First-principles data

cubic Mg3O4Zn (space group Pm-3m, No. 221) | PET-MAD-S 1.6 (machine-learned potential) | alloy formation enthalpy from the Fm-3m parent compounds ZnO and MgO -2.738 meV per atom